First-principles data

| Formula | Symmetry | Method | Result |
|---|---|---|---|
| HgZnS2 | R3m | hybrid DFT (HSE06) | calculated direct band gap 1.39 eV; calculated band gap with SOC 1.38 eV; calculated spin-orbit-corrected direct band-gap energy 1.38 eV |
| C₁₁H₁₁BrN₂O₂ | #4 | hybrid DFT (HSE06) | calculated direct band gap 5.04 eV; calculated band gap with SOC 5.00 eV |
| Tl2CeSb2S6 | C2/m | hybrid DFT (HSE06) | calculated direct band gap 1.61 eV; calculated band gap with SOC 1.40 eV; calculated spin-orbit-corrected direct band-gap energy 1.46 eV |
| ZnCr₃(SO₄)₆ | #146 | hybrid DFT (HSE06) | calculated direct band gap 0.83 eV |
| Ba₃InS₄Cl | #140 | hybrid DFT (HSE06) | calculated direct band gap 3.99 eV; calculated band gap with SOC 3.84 eV |
| barium calcium bromide BaCa₃Br₈ | #166 | hybrid DFT (HSE06) | calculated direct band gap 5.49 eV; calculated band gap with SOC 5.41 eV |
| Tl2InPu3O12 | C2 | DFT (r2SCAN) | calculated direct band gap 0.91 eV; calculated band gap with SOC 0.72 eV |
| FrH₂I | #59 | r2SCAN+rVV10 | calculated direct band gap 4.83 eV; calculated band gap with SOC 4.54 eV; calculated spin-orbit-corrected direct band-gap energy 4.56 eV |
| rubidium sodium tin fluoride RbNaSnF₆ | #60 | hybrid DFT (HSE06) | calculated direct band gap 7.78 eV; calculated band gap with SOC 7.77 eV; calculated spin-orbit-corrected direct band-gap energy 7.77 eV |
| rubidium phosphide Rb₃P₁₁ | #60 | hybrid DFT (HSE06) | calculated direct band gap 2.62 eV; calculated band gap with SOC 2.61 eV |
| UP2O6F2 | P-3m1 | r2SCAN+rVV10 | calculated direct band gap 1.28 eV; calculated band gap with SOC 1.07 eV |
| SrGe(AsO4)2 | C2/m | hybrid DFT (HSE06) | calculated direct band gap 5.10 eV; calculated band gap with SOC 4.96 eV |